Calculated properties

With r²SCAN, we obtain for the (112) surface of LaAu2F8 [I422] (ending in F over F and F) a displacement of surface fluorine atoms away from the middle of the slab of 0.31 Å.

Calculations on CdAlBiTe(11-20) surface [R3m] (outermost layer CdAlBiTe, subsurface CdAlBiTe) with r2SCAN+rVV10 yield a displacement of surface cadmium atoms away from the middle of the slab of -0.53 Å, a displacement of surface aluminum atoms away from the middle of the slab of -0.63 Å, a displacement of surface bismuth atoms away from the middle of the slab of 0.29 Å and a displacement of surface tellurium atoms away from the middle of the slab of 0.26 Å.

With r2SCAN+rVV10, we obtain for Ba2OTe(101) surface [P4/nmm] (outermost layer Te, subsurface Ba) a displacement of surface tellurium atoms away from the middle of the slab of -0.31 Å.

Calculations on a (10-11) slab of pilsenite (Bi4Te3) (outermost layer Te, subsurface Bi) with r2SCAN+rVV10 yield a displacement of surface tellurium atoms away from the middle of the slab of -0.08 Å.

Calculations on CsEuS2(0001) surface [R-3m] (outermost layer half a layer of Cs, subsurface S) with r2SCAN+rVV10 yield a displacement of surface cesium atoms away from the middle of the slab of -0.32 Å.

Calculations on CaAu2Si2(103) surface [I4/mmm] (outermost layer Au, subsurface Si) with r²SCAN yield a displacement of surface gold atoms away from the middle of the slab of -0.32 Å.

Calculations on V3PN(100) surface [Cmcm] (outermost layer V3PN, subsurface V3PN) with r²SCAN yield a displacement of surface vanadium atoms away from the middle of the slab of -0.21 Å, a displacement of surface phosphorus atoms away from the middle of the slab of 0.22 Å and a displacement of surface nitrogen atoms away from the middle of the slab of -0.09 Å.

Calculations on beta′-NbRu(001) surface (outermost layer half a layer of Ru, subsurface Nb) with r²SCAN yield a displacement of surface ruthenium atoms away from the middle of the slab of -0.32 Å.

With r²SCAN, we obtain for Sc3As2S(10-10) surface [P-3m1] (outermost layer Sc (out of ScAs), subsurface As (out of ScAs) and ScS) a displacement of surface scandium atoms away from the middle of the slab of -0.51 Å.

With r²SCAN, we obtain for the (101) surface of BaDy2PdO5 [P4/mbm] (ending in Dy over 2 O) a displacement of surface dysprosium atoms away from the middle of the slab of -0.30 Å.

With r2SCAN+U, we obtain for CoCrO4(112) surface [Cmcm] (outermost layer O, subsurface O, O and CrO) a displacement of surface oxygen atoms away from the middle of the slab of 0.36 Å.

With r²SCAN, we obtain for CaSeO4(100) surface [Cmce] (outermost layer O, subsurface CaSeO2) a displacement of surface oxygen atoms away from the middle of the slab of 0.01 Å.

With r²SCAN, we obtain for CaSi2B2O8(100) surface [P-1] (outermost layer O, subsurface SiO) a displacement of surface oxygen atoms away from the middle of the slab of 0.11 Å.

Calculations on Tm2Au2In(201) surface [P4/mbm] (outermost layer Au, subsurface Tm) with r²SCAN yield a displacement of surface gold atoms away from the middle of the slab of -0.21 Å.

Calculations on BaLa2PdO5(110) surface [P4/mbm] (outermost layer half a layer of Ba2O2, subsurface La) with r²SCAN yield a displacement of surface barium atoms away from the middle of the slab of -0.20 Å and a displacement of surface oxygen atoms away from the middle of the slab of 0.02 Å.

With r²SCAN, we obtain for antiperovskite Na3OCl(100) surface (outermost layer half a layer of NaCl, subsurface Na2O) a displacement of surface sodium atoms away from the middle of the slab of -0.05 Å and a displacement of surface chlorine atoms away from the middle of the slab of -0.10 Å.

Calculations on ordered ZnSe0.5S0.5(11-20) surface [P3m1] (outermost layer Zn2SeS, subsurface Zn2SeS) with r²SCAN yield a displacement of surface selenium atoms away from the middle of the slab of 0.28 Å and a displacement of surface sulfur atoms away from the middle of the slab of -0.04 Å.

With r²SCAN, we obtain for monoclinic Y2O3(100) surface (outermost layer half a layer of O, subsurface YO) a displacement of surface oxygen atoms away from the middle of the slab of -0.34 Å.

Calculations on the (102) surface of TeF4 [P212121] (ending in F over 2 F, F and Te2F3) with r2SCAN+rVV10 yield a displacement of surface fluorine atoms away from the middle of the slab of -0.07 Å.

With r²SCAN, we obtain for Sc3AsSe2(011) surface [Immm] (outermost layer half a layer of Sc, subsurface Se, Sc and As) a displacement of surface scandium atoms away from the middle of the slab of -0.42 Å.

Calculations on the (10-12) surface of La2PdAs2 [P63/mmc] (ending in La over half a plane of Pd and As) with r2SCAN+rVV10 yield a displacement of surface lanthanum atoms away from the middle of the slab of -0.17 Å.

Calculations on CsTa(PO4)2(11-2) surface [C2/m] (outermost layer 2 O, subsurface O) with r²SCAN yield a displacement of surface oxygen atoms away from the middle of the slab of -0.15 Å.

With r²SCAN, we obtain for Cr3GeC(010) surface [Cmcm] (outermost layer Ge, subsurface 2 Cr) a displacement of surface germanium atoms away from the middle of the slab of -0.20 Å.

With r2SCAN+U, we obtain for VB2O4(010) surface [C2/c] (outermost layer VO2, subsurface 2 B) a displacement of surface oxygen atoms away from the middle of the slab of -0.06 Å and a displacement of surface vanadium atoms away from the middle of the slab of -0.13 Å.